Simulation summary

harmonic transition-state theory on rev-vdW-DF2 predicts that the dissociation of adsorbed H2 into 2 H adatoms on Ir(111) with CO preadsorbed at 7.8 nm⁻² (1.03 nm² cell) (remark: this method missed its lab check on clean surfaces' barriers; DFT didn't follow the whole path) has a base-10 logarithm of the forward reaction rate constant in s⁻¹ at 200 °C of 9.3, a base-10 logarithm of the forward reaction rate constant in s⁻¹ at 300 °C of 9.6, a base-10 logarithm of the forward reaction rate constant in s⁻¹ at 400 °C of 9.8, a log10 k_b (s⁻¹ per site, unit coverages) at 300 °C of 6.6 and a log10 γ (reaction probability per gas-phase collision with the surface, no blocking by the layer, 300 °C) of -2.5. DFT-r2SCAN gives an O atom (bonded to 2 Ga and 1 Zn; 3.72 Å from the defect) at an O vacancy (charge +2; the missing O was bonded to 3 Ga; nearest metals Ga at 1.8 Å, Ga at 1.8 Å, Ga at 2.3 Å, Zn at 3.3 Å and Zn at 3.4 Å) in a-GaZnO (Ga:Zn = 1:1) (remark: such values missed their lab check; a learned potential made the glass; includes a lasting rearrangement of the glass) a nuclear quadrupole coupling constant C_Q of ¹⁷O of 4.74 MHz and a quadrupolar asymmetry of 0.52. r2SCAN+rVV10 predicts that the reaction Si-N + HBr → Si-Br + H-N of one molecule with one Si-N bond in amorphous SiOCN with 11% H (modelled as Si40O40N18C10H14) (at the bond with the lowest transition state found) (remark: barely checked against measurements; the glass is a bond-switching model; probably about 0.2 eV too low, to judge by coupled cluster on molecules; the attacked bond doesn't fully break) has a barrier height from the molecule's lowest-energy configuration adjacent to the bond of 0.52 eV. ωB97X-D3(BJ) gives the gas-phase abstraction MoH2(EtCp)2 + OH → MoH2(cyclo[C(CH2CH2)CHCHCHCH])(EtCp) + H2O a ΔS‡(298 K, 1 bar) relative to separated reactants on the doublet surface of -120.5 J/(mol K) and a ΔE_ZPE (doublet TS minus separated reactants) of -7.6 kJ mol⁻¹. DFT-PBEsol predicts that an isolated Ti adatom at the A-type step (square microfacet) of Rh(111) has an energy change on moving from the terrace to the foot of the step of -0.896 eV. r2SCAN ΔSCF predicts that a Pt_Ga center in monoclinic gallium sesquioxide (charge -1, on the Ga site with 6 O at 1.94 to 2.07 Å, atom: Pt with 5 O at 2.02 to 2.61 Å, part of the defect) (remark: such values missed their lab check, which had only other elements) has a Pt 4f binding energy minus that of platinum substituting for gallium in charge state +1 of -4.12 eV, an initial-state Pt 4f binding-energy shift with respect to the Pt_Ga defect with charge +1 of -4.47 eV and a final-state screening term in ΔE_B(Pt 4f) relative to Pt_Ga(q = +1) of 0.35 eV. r2SCAN+rVV10 gives H diffusion along the coincidence interface of Mo(110) with two sheets of graphene (matched at 16:22 surface cells, rotated by 6.2°, graphene strained by -0.1% and -2.6%) (remark: the same calculation in r2SCAN missed its lab check; an idealized interface) an energy of H in the substitutional position above its ground-state configuration there of 1.14 eV and an energy difference between interstitial H and the most stable state of H there of 0.00 eV. PW6B95-D3(BJ)//ωB97X-D3(BJ) predicts that Rh(CH2CHCH2)3 + TiCl4 → Rh(CH2CHCH2)2Cl + Ti(CH2CHCH2)Cl3 (gas-phase ligand exchange) (remark: not checked against measurements) has a ΔH of reaction at 298 K of 77.1 kJ mol⁻¹.